amorphous In-Ga oxide (In:Ga = 1:2), O atom (bonded to 1 In and 2 Ga; 1.95 Å from the defect) at interstitial H (charge -1; as a hydroxyl; nearest metals Ga at 2.5 Å, In at 2.7 Å, Ga at 2.8 Å, Ga at 3.0 Å and In at 3.1 Å)
functional: HSE06 on r2SCAN geometries
remark: such values missed their lab check; a learned potential made the glass; metals trap two of the electrons, and in HSE06 such forms are almost never as stable as charge +1
¹⁷O quadrupole coupling C_Q (eQV_zz/h): 5.02 MHz